Ta-site vanadium (site 2 of 2) in Ta2W3S8Se2 (space group No. 1) (1 in every 4 substituted) was studied in HSE06+D3(BJ), where its substitutional energy equals 0.7 eV.
Ti-site Nb in HfTiSe3Te (space group No. 11) (1 in every 4 substituted) was studied in r2SCAN+D3(BJ), where its substitutional energy equals 1.2 eV.